Simulation summary

Calculations on CH3 on the Si-terminated tetragonal WSi2(112) surface at an initial O coverage of 12.9 atoms/nm² (1.24 nm² cell) with rev-vdW-DF2 (remark: the surface itself rearranges; may include a further rebuilding of the surface) yield an adsorbate net charge from Bader charge analysis of -0.63 e, a work function change upon adsorption, ΔΦ of -0.09 eV and a highest harmonic wavenumber of the adsorbate of 3036 cm⁻¹.

Calculations on CO2 on clean In0.5Ga0.5As(110) (coverage 0.69 per nm², intact) with r2SCAN+rVV10 (remark: the alloy is an ordered stand-in) yield a Q_Bader(adsorbate), net of -0.05 e and an adsorption-induced vacuum level shift of -0.11 eV.

With r2SCAN+rVV10, we obtain for RuCpEt(CO)2 adsorbed on bare θ-TaN(0001), ending in Ta (coverage 1.12 per nm², intact) (remark: partly dissociated, with a bond stretched by over 18%; the surface is metastable, as it has a lower form; at best metastable, as a reacted form is lower in r2SCAN+rVV10) a Q_Bader(adsorbate), net of -4.61 e.

Calculations on CH3O on O/Ru(10-15) at an O precoverage of 8.9 atoms/nm² (1.35 nm² cell) with rev-vdW-DF2 (remark: the layer rearranges into a higher form than its reference, and a lower one may exist; the search may have missed a lower arrangement of the layer) yield an adsorbate net charge from Bader charge analysis of -0.34 e, a work function change upon adsorption, ΔΦ of -0.41 eV and a highest harmonic wavenumber of the adsorbate of 3030 cm⁻¹.

With rev-vdW-DF2, we obtain for CHNH adsorbed on Al/Ni-terminated NiAl(110) precovered with 5.3 Al(CH3) per nm² (0.94 nm² cell) an adsorbate net charge from Bader charge analysis of -1.17 e, a work function change upon adsorption, ΔΦ of -0.18 eV and a highest harmonic wavenumber of the adsorbate of 3321 cm⁻¹.

With rev-vdW-DF2, we obtain for Rh(hfac)(CO)2 adsorbed on Rh(211) precovered with 1.1 hfac per nm² (1.78 nm² cell, hfac: hexafluoroacetylacetonate) an adsorbate net charge from Bader charge analysis of -1.03 e, a work function change upon adsorption, ΔΦ of 0.25 eV and a highest harmonic wavenumber of the adsorbate of 3070 cm⁻¹.

Calculations on GaMe3 adsorbed on bare monoclinic WO3(001) (coverage 0.92 per nm², intact) with r2SCAN+rVV10 (remark: at best metastable, as a reacted form is lower in r2SCAN+rVV10) yield a Q_Bader(adsorbate), net of 0.09 e and an adsorption-induced vacuum level shift of -0.04 eV.

Calculations on BCl3 adsorbed on a diamond (111) slab with each outermost C capped by one H (coverage 1.14 per nm², intact) with r2SCAN+rVV10 yield a Q_Bader(adsorbate), net of -0.01 e and an adsorption-induced vacuum level shift of -0.03 eV.

Calculations on H adatom on the Ir(211) surface with an initial H areal density of 5.5 nm⁻² (1.09 nm² cell) with rev-vdW-DF2 yield an adsorbate net charge from Bader charge analysis of -0.08 e, a work function change upon adsorption, ΔΦ of -0.03 eV and a highest harmonic wavenumber of the adsorbate of 1432 cm⁻¹.

With rev-vdW-DF2, we obtain for MoO2Cl2 adsorbed on NH-precovered Mo(321) with 12.6 NH per nm² (1.11 nm² cell) (remark: a bond is so stretched that an adsorbate may be little more than its pieces; it may split as it lands) an adsorbate net charge from Bader charge analysis of -1.29 e, a work function change upon adsorption, ΔΦ of 1.14 eV and a highest harmonic wavenumber of the adsorbate of 903 cm⁻¹.

Calculations on AlH(CH3) on the Al/Rh-terminated (110) surface of RhAl at an initial CH3 coverage of 7.9 nm⁻² (1.01 nm² cell) with rev-vdW-DF2 (remark: the surface itself rearranges; the layer rearranges into a higher form than its reference, and a lower one may exist) yield an adsorbate net charge from Bader charge analysis of 0.87 e, a work function change upon adsorption, ΔΦ of -0.27 eV and a highest harmonic wavenumber of the adsorbate of 3009 cm⁻¹.

With r2SCAN+rVV10, we obtain for F2/GaN(0001) with NH2 and NH3 on the top-layer Ga atoms in a 3:1 ratio (coverage 0.95 per nm², intact) (remark: the slab has an unscreened polarization field; at best metastable, as a reacted form is lower in r2SCAN+rVV10) a Q_Bader(adsorbate), net of -0.08 e and an adsorption-induced vacuum level shift of 0.25 eV.

Calculations on Al(CH3) adsorbed on Al-terminated Al3Ti(110) precovered with 5.7 Al(CH3) per nm² (1.4 nm² cell) with rev-vdW-DF2 (remark: the layer has a lower arrangement that the search missed; the search may have missed a lower arrangement of the layer) yield an adsorbate net charge from Bader charge analysis of 0.01 e, a work function change upon adsorption, ΔΦ of -0.03 eV and a highest harmonic wavenumber of the adsorbate of 3032 cm⁻¹.

With rev-vdW-DF2, we obtain for c-CH(SiH2)CHCHCHCH adsorbed on HfSi(210) with Si termination (cell axes b < c < a) an adsorbate net charge from Bader charge analysis of -1.43 e, a Δφ on adsorption at 1.07 nm² per adsorbate of -0.28 eV and a highest harmonic wavenumber of the adsorbate of 3101 cm⁻¹.

With rev-vdW-DF2, we obtain for SiH3N(CH3)2 adsorbed on Si-terminated IrSi(011) (axes b < a < c) precovered with 7.6 Cl per nm² (1.57 nm² cell) (remark: it may split as it lands) an adsorbate net charge from Bader charge analysis of 0.21 e, a work function change upon adsorption, ΔΦ of -0.52 eV and a highest harmonic wavenumber of the adsorbate of 3022 cm⁻¹.

With rev-vdW-DF2, we obtain for SiHCl2 on the PF3-modified Mo3Si(110) slab (silicon termination, initial PF3 surface density 3.7 per nm²) (1.35 nm² cell) an adsorbate net charge from Bader charge analysis of -0.29 e, a work function change upon adsorption, ΔΦ of 0.09 eV and a highest harmonic wavenumber of the adsorbate of 1665 cm⁻¹.

With rev-vdW-DF2, we obtain for SiF2CH3 adsorbed on Co/Si-terminated CoSi2(110) an adsorbate net charge from Bader charge analysis of -0.01 e, a Δφ on adsorption at 1.21 nm² per adsorbate of 0.18 eV and a highest harmonic wavenumber of the adsorbate of 3029 cm⁻¹.

With rev-vdW-DF2, we obtain for atomic H adsorbed on Si-terminated MnP-type RhSi(011) (axes b < a < c) precovered with 12.6 Si per nm² (1.58 nm² cell) (remark: the search may have missed a lower arrangement of the layer) an adsorbate net charge from Bader charge analysis of -0.61 e, a work function change upon adsorption, ΔΦ of -0.04 eV and a highest harmonic wavenumber of the adsorbate of 2019 cm⁻¹.

Calculations on SiH3SiH2SiH2* on Cl-precovered Ni-terminated δ-Ni2Si(100) (cell axes ordered b < a < c, 5.7 Cl per nm²) (1.05 nm² cell) with rev-vdW-DF2 (remark: an adsorbate has partly split) yield an adsorbate net charge from Bader charge analysis of 0.51 e, a work function change upon adsorption, ΔΦ of -0.45 eV and a highest harmonic wavenumber of the adsorbate of 2187 cm⁻¹.